Simulation summary

Calculations on EuBO3 (europium borate) [R-3c, #167] with DFT (r2SCAN) yield a density of 5.53 g/cm³, an energy above competing phases of 62 meV/atom and a cohesive energy of 6.34 eV/atom. Calculations on PrCo2Al intermetallic [Pmma, #51] with DFT (r2SCAN) yield a density of 6.49 g/cm³, an energy above competing phases of 66 meV/atom and a states at Fermi level of 0.57 per eV per atom. Calculations on the iridium tin telluride Ir2SnTe [Pmmn, #59] with DFT (r2SCAN) yield a density of 13.26 g/cm³, an energy above competing phases of 193 meV/atom, a cohesive energy of 5.05 eV/atom and a states at Fermi level of 0.51 per eV per atom. Calculations on Sr12Ge3SiO8 [P4_2/nmc, #137] with DFT (r2SCAN) yield a density of 4.55 g/cm³, an energy above competing phases of 33 meV/atom and a cohesive energy of 4.70 eV/atom. With DFT (r2SCAN), we obtain for ReSi3P3 [R3m, #160] a density of 4.55 g/cm³, an energy above competing phases of 128 meV/atom and a cohesive energy of 4.68 eV/atom. Calculations on the lutetium magnesium oxide Lu2Mg2O5 [Cmcm, #63] with DFT (r2SCAN) yield a density of 7.72 g/cm³, an energy above competing phases of 120 meV/atom and a cohesive energy of 6.27 eV/atom. Calculations on Fr2O (francium oxide) [R-3m, #166] with r²SCAN+rVV10 yield a density of 7.40 g/cm³ and an energy above competing phases of -179 meV/atom. Calculations on NaSr2Nb3Ru8Sn5 [P4/mmm, #123] with r²SCAN+rVV10 yield a density of 8.03 g/cm³, an energy above competing phases of 16 meV/atom, a cohesive energy of 5.45 eV/atom and a states at Fermi level of 0.24 per eV per atom. Calculations on the lanthanum samarium iridium oxide La16SmIr15O48 [P-1, #2] with r²SCANh yield a density of 9.75 g/cm³ and an energy above competing phases of 51 meV/atom. Calculations on the cadmium zinc fluoride CdZn2F6 [Pbcn, #60] with DFT (r2SCAN) yield a density of 5.44 g/cm³, an energy above competing phases of 12 meV/atom and a cohesive energy of 3.58 eV/atom. Calculations on the magnesium titanium oxide MgTi2O4 [I4_1/a, #88] with r²SCAN+U yield a density of 3.89 g/cm³ and an energy above competing phases of -13 meV/atom. In experiments on MgTi2O4 (spinel, Fd-3m), the density is 4.05 g/cm³ (pycnometry). Calculations on Ga2Te3 (gallium(III) telluride) [P4_2/n, #86] with r²SCAN+rVV10 yield a density of 5.32 g/cm³, an energy above competing phases of 68 meV/atom and a cohesive energy of 3.03 eV/atom. As measured, Ga2Te3 (F-43m) has a cohesive energy of 3.04 eV per atom (heats of formation). As measured, Ga2Te3 (sphalerite, F-43m) has a density of 5.75 g/cm³. Calculations on zinc-blende cobalt mononitride with DFT (r2SCAN) yield a density of 6.30 g/cm³, an energy above competing phases of 119 meV/atom, a cohesive energy of 4.65 eV/atom and a states at Fermi level of 0.47 per eV per atom. With DFT (r2SCAN), we obtain for the technetium aluminum germanide Tc9Al10Ge8 [I4mm, #107] a density of 7.54 g/cm³, an energy above competing phases of 6 meV/atom, a cohesive energy of 5.03 eV/atom and a states at Fermi level of 0.20 per eV per atom. Calculations on Y6Pd16In7 [Fm-3m] with DFT (r2SCAN) yield a density of 9.02 g/cm³, an energy above competing phases of 40 meV/atom, a cohesive energy of 4.49 eV/atom and a states at Fermi level of 0.50 per eV per atom. Calculations on CaZn2MnN16H32Cl8 [P2/m] with r²SCAN+rVV10 yield a density of 2.18 g/cm³, an energy above competing phases of 154 meV/atom and a cohesive energy of 3.40 eV/atom.